Y on Al's site next to Zr on Al's site in wurtzite AlN (P63mc) (charge -1, spin 1, about Cs symmetry, nucleus: N with 2 Al at 1.80 Å, 1 Zr at 2.10 Å and 1 Y at 2.25 Å, 2.1 Å from the atom with the most spin) was studied in r2SCAN on HSE06 geometries (remark: sensitive to the k-mesh; in a test radical the isotropic part was over 25% off the all-electron value), where its ¹⁴N isotropic hyperfine coupling constant equals -0.02 MHz and its dipolar hyperfine coupling T of ¹⁴N (A∥ = A$_{iso}$ + 2T) equals -0.76 MHz.